Calculated properties

PBEsol run on perovskite GdInO3, (1 0 0) surface plane, 8.8 Å thick layer finished: CBM depth below vacuum = 3.96 eV